Calculated properties

- cubic O₃Y₂, Co_Y defect, Y site in a shell of 6 O, mean radius 2.28 Å, charge states +1 and 0 with net moments of 3 μB and 4 μB respectively, the +1 state being metastable: r2SCAN (remark: the same atoms are lower as another defect; from an extrapolated curve; such barriers missed their lab check, and real ones can be far lower) Marcus barrier height for electron trapping at the defect with charge +1 2.24 eV
- ordered Hf₀.₅Zr₀.₅O₂ (Pc), S_O defect, O site, CN = 2 Hf + 1 Zr, ⟨d⟩ = 2.11 Å, M = 1 μB (q = +1) and 0 μB (q = 0): r2SCAN (remark: one charge is never the lowest (negative U); the host also self-traps holes; such barriers missed their lab check, and real ones can be far lower) Marcus barrier for hole capture in charge state 0 0.00 eV
- cubic AsGa, nearest-neighbor Te_As–Vac_As pair, μ_tot(q = +2) = 0 μB, μ_tot(q = +1) = 1 μB: HSE06 (remark: one charge is never the lowest (negative U); other motions may carry the capture; one vibration describes it poorly; such barriers missed their lab check, and real ones can be far lower) Marcus barrier height for electron trapping at the defect with charge +2 0.03 eV
- alpha-quartz SiO2 (P3221), F on O's site next to Hf on Si's site, net spin 1 μB at charge 0 and 0 μB at charge -1, in a metastable form at charge 0: DD-r²SCAN (remark: one charge is never the lowest (negative U); it has rearranged away from the named sites; one vibration describes it poorly; other motions may carry the capture; such barriers missed their lab check, and real ones can be far lower) Marcus barrier for hole capture in charge state -1 1.04 eV
- β-N₄Si₃, nearest-neighbor Mg_Si–Si_N pair, N site in a shell of 3 Si, mean radius 1.74 Å, charge states -1 and -2 with net moments of 0 μB and 1 μB respectively, the -1 state being metastable: r2SCAN (remark: such barriers missed their lab check, and real ones can be far lower) Marcus barrier height for electron trapping at the defect with charge -1 0.06 eV, Marcus barrier for hole capture in charge state -2 0.76 eV
- diamond cubic Si, nearest-neighbor Pt_Si–S_Si pair, spin magnetic moments of 1 and 0 μB in charge states -1 and -2, respectively, metastable in charge state -1: DD-r²SCAN (remark: it has rearranged away from the named sites; one charge is never the lowest (negative U); from an extrapolated curve; such barriers missed their lab check, and real ones can be far lower) Marcus barrier height for electron trapping at the defect with charge -1 0.73 eV, Marcus barrier for hole capture in charge state -2 0.08 eV
- beta-Ga₂O₃, nearest-neighbor Ca_Ga–Vac_O pair, Ga site with 4 O neighbours at a mean 1.84 Å and O site with 3 Ga neighbours at a mean 1.91 Å, magnetic moment 1 μ_B at q = +2 and 0 μ_B at q = +1, metastable configuration at q = +1: r2SCAN (remark: one charge would lose its carrier to a band; from an extrapolated curve; such barriers missed their lab check, and real ones can be far lower) Marcus barrier height for electron trapping at the defect with charge +2 1.20 eV
- TeZn (F4̄3m), Ni_Zn defect, μ_tot(q = 0) = 2 μB, μ_tot(q = -1) = 1 μB: HSE06 (remark: such barriers missed their lab check, and real ones can be far lower) Marcus barrier height for electron trapping at the defect with charge 0 1.80 eV, Marcus barrier for hole capture in charge state -1 1.11 eV
- 4H-CSi, nearest-neighbor Be_Si–Ti_Si pair, hk configuration on Si sites, total magnetic moment 2 μ_B for q = 0 and 1 μ_B for q = -1: DD-r²SCAN (remark: the spin is unsure; the carrier changes its orbital on the way; such barriers missed their lab check, and real ones can be far lower) Marcus barrier for hole capture in charge state -1 0.01 eV
- MgO (Fm-3m), Re on Mg's site, net spin 3 μB at charge +2 and 2 μB at charge +1: DD-r²SCAN (remark: the carrier changes its orbital on the way; such barriers missed their lab check, and real ones can be far lower) Marcus barrier height for electron trapping at the defect with charge +2 1.32 eV, classical barrier for hole capture at charge state +1 (configuration-coordinate diagram) 2.49 eV, Marcus barrier for hole capture in charge state +1 2.29 eV
- rutile O₂Ti, Tc_Ti defect, μ_tot(q = -2) = 3 μB, μ_tot(q = -3) = 4 μB: HSE06 (remark: depends on the cell's size; the host also self-traps holes; from an extrapolated curve; such barriers missed their lab check, and real ones can be far lower) Marcus barrier for hole capture in charge state -3 2.02 eV
- monoclinic O₂Zr (P2₁/c), Pd_Zr defect, μ_tot(q = -2) = 0 μB, μ_tot(q = -3) = 1 μB: DD-r²SCAN (remark: such barriers missed their lab check, and real ones can be far lower) Marcus barrier height for electron trapping at the defect with charge -2 0.01 eV
- diamond (C), Cl_C defect, μ_tot(q = 0) = 3 μB, μ_tot(q = -1) = 2 μB: HISS (remark: the spin is unsure; such barriers missed their lab check, and real ones can be far lower) Marcus barrier height for electron trapping at the defect with charge 0 0.48 eV
- cubic AsB, copper replacing boron, total spin moment of 2 μB in the 0 charge state and 1 μB in the -1 charge state: r2SCAN (remark: the spin is unsure; such barriers missed their lab check, and real ones can be far lower) Marcus barrier for hole capture in charge state -1 0.34 eV
- monoclinic HfO₂ (P2₁/c), nearest-neighbor Lu_Hf–Vac_O pair, O site in a shell of 3 Hf, mean radius 2.08 Å, charge states +1 and 0 with net moments of 0 μB and 1 μB respectively, the 0 state being metastable: HSE06 (remark: such barriers missed their lab check, and real ones can be far lower) Marcus barrier height for electron trapping at the defect with charge +1 0.04 eV
- alpha-GaN, nearest-neighbor Al_Ga–Vac_Ga pair, μ_tot(q = 0) = 3 μB, μ_tot(q = -1) = 2 μB: DD-r²SCAN (remark: the spin is unsure; the carrier changes its orbital on the way; such barriers missed their lab check, and real ones can be far lower) Marcus barrier height for electron trapping at the defect with charge 0 0.97 eV
- wurtzite AlN, nearest-neighbor Sc_Al–Hᵢ pair, spin magnetic moments of 0 and 1 μB in charge states +1 and 0, respectively, metastable in charge state 0: HSE06 (remark: one charge is never the lowest (negative U); the carrier changes its orbital on the way; such barriers missed their lab check, and real ones can be far lower) Marcus barrier height for electron trapping at the defect with charge +1 0.01 eV
- rhombohedral AlLaO₃ (R3̄c), N_O defect, μ_tot(q = +4) = 1 μB, μ_tot(q = +3) = 0 μB: HSE06 (remark: it has rearranged away from the named sites; from an extrapolated curve; such barriers missed their lab check, and real ones can be far lower) Marcus barrier height for electron trapping at the defect with charge +4 2.11 eV, Marcus barrier for hole capture in charge state +3 0.16 eV
- wurtzite OZn, Pb_Zn defect, μ_tot(q = +2) = 0 μB, μ_tot(q = +1) = 1 μB: HSE06 (remark: such barriers missed their lab check, and real ones can be far lower) Marcus barrier height for electron trapping at the defect with charge +2 0.10 eV, classical barrier for hole capture at charge state +1 (configuration-coordinate diagram) 0.01 eV, Marcus barrier for hole capture in charge state +1 0.02 eV
- tetragonal SrTiO3 (I4/mcm), Tc on Ti's site, net spin 0 μB at charge +3 and 1 μB at charge +2: HSE06 (remark: the carrier changes its orbital on the way; depends on the cell's size; may include a distortion of the host itself; such barriers missed their lab check, and real ones can be far lower) Marcus barrier height for electron trapping at the defect with charge +3 0.45 eV, classical barrier for hole capture at charge state +2 (configuration-coordinate diagram) 0.02 eV, Marcus barrier for hole capture in charge state +2 0.02 eV
- alpha-Al₂O₃ (R3̄c), C_O defect, spin magnetic moments of 1 and 0 μB in charge states +5 and +4, respectively, metastable in charge state +4: r2SCAN (remark: it has rearranged away from the named sites; one charge is never the lowest (negative U); the same atoms are lower as another defect; an unsure charge correction; one charge would lose its carrier to a band; from an extrapolated curve; such barriers missed their lab check, and real ones can be far lower) Marcus barrier for hole capture in charge state +4 0.59 eV
- Si2N2O (Cmc21), Ni on Si's site, net spin 3 μB at charge -1 and 2 μB at charge -2: r2SCAN (remark: such barriers missed their lab check, and real ones can be far lower) Marcus barrier height for electron trapping at the defect with charge -1 1.00 eV, Marcus barrier for hole capture in charge state -2 1.61 eV
- A-La₂O₃, N_O defect, spin magnetic moments of 0 and 1 μB in charge states +7 and +6, respectively, metastable in charge state +7: HSE06 (remark: it has rearranged away from the named sites; a lower electronic state was found; one charge is never the lowest (negative U); an unsure charge correction; one charge would lose its carrier to a band; other motions may carry the capture; the carrier changes its orbital on the way; such barriers missed their lab check, and real ones can be far lower) Marcus barrier height for electron trapping at the defect with charge +7 2.40 eV
- bixbyite In₂O₃, nearest-neighbor Mg_In–Vac_In pair, at In sites with 6 O neighbors (average 2.18 Å) and 6 O neighbors (average 2.19 Å), spin moment 2 μB in the 0 charge state and 1 μB in the -1 charge state: HSE06 (remark: the carrier changes its orbital on the way; one vibration describes it poorly; from an extrapolated curve; such barriers missed their lab check, and real ones can be far lower) Marcus barrier height for electron trapping at the defect with charge 0 0.05 eV